At the DFT (r2SCAN) level, MoSiN4 (No. 187) shows an E_form of -0.19 eV/atom.
According to r²SCAN+rVV10, Cd2PCl (No. 122) has an E_form of -0.57 eV/atom.